Simulation summary

1. reaction HCOOH* → HCO* + OH* on Ru(0001) precovered with 1.9 (EtCp) per nm², slab area 1.59 × 10⁻¹⁴ cm² per cell: harmonic transition-state theory on rev-vdW-DF2 (remark: this method missed its lab check on clean surfaces' barriers; an adsorbed state may be short-lived) lg(k_rev/s⁻¹) at 300 °C, site-normalised, unit coverages 6.7
2. the reaction AlBr* + H* → Al* + HBr* on Al-terminated Al3Ta(110): harmonic transition-state theory on rev-vdW-DF2 (remark: this method missed its lab check on barriers; only an estimate, as no saddle converged) lg(k_rev/s⁻¹) at 300 °C, site-normalised, unit coverages 12.5
3. surface reaction Mo(NH3)(CO)(ads) → Mo(CO)(ads) + NH3(ads) on Mo/N-terminated β-Mo2N(001): harmonic transition-state theory on RPBE//rev-vdW-DF2 (remark: the program warned about an electronic state) lg(k_rev/s⁻¹) at 300 °C, site-normalised, unit coverages 5.8
4. reaction SiCl* + H* → HCl* + Si* on Co/Si-terminated CoSi(100) precovered with 16.2 Si per nm², slab area 1.17 × 10⁻¹⁴ cm² per cell: harmonic transition-state theory on rev-vdW-DF2 (remark: this method missed its lab check on clean surfaces' barriers; the surface itself rearranges; the layer rearranges into a lower form than its reference; the barrier may be far too high, as the path may not begin at the reactant's lowest pose; the layer is metastable) lg(k_rev/s⁻¹) at 300 °C, site-normalised, unit coverages 5.3
5. reaction TiF4* + Si* → TiF3* + SiF* on Si-terminated C49-TiSi2(021) (axes a < c < b): harmonic transition-state theory on rev-vdW-DF2 (remark: this method missed its lab check on barriers; the surface itself rearranges; DFT didn't follow the whole path) lg(k_rev/s⁻¹) at 300 °C, site-normalised, unit coverages 1.6
6. dissociation of adsorbed cyclo[CH(SiI)CHCHCHCH] into adsorbed Cp and SiI on the Ni-terminated (100) surface of δ-Ni2Si (lattice parameters b < a < c): harmonic transition-state theory on optB88-vdW//rev-vdW-DF2 (remark: the same calculation in rev-vdW-DF2 missed its lab check on barriers; a bond is so stretched that an adsorbate may be little more than its pieces) lg(k_rev/s⁻¹) at 300 °C, site-normalised, unit coverages 6.4
7. the reaction Al(iPr-amd)I2* → AlI2* + iPr-amd* on Al/Co-terminated CoAl(110), iPr-amd: N,N'-diisopropylacetamidinate: harmonic transition-state theory on rev-vdW-DF2 (remark: this method missed its lab check on barriers; a bond is so stretched that an adsorbate may be little more than its pieces; only an estimate, as no saddle converged; further bonds break past the saddle) lg(k_rev/s⁻¹) at 300 °C, site-normalised, unit coverages -9.7
8. formation of Ta(NH2)Br3* and HBr* from Ta(NH2)Br4* and H* on the nitrogen-terminated (10-11) facet of ε-TaN: harmonic transition-state theory on optB88-vdW//rev-vdW-DF2 (remark: the same calculation in rev-vdW-DF2 missed its lab check on barriers; a reactant or product has no intact minimum) lg(k_rev/s⁻¹) at 300 °C, site-normalised, unit coverages -3.3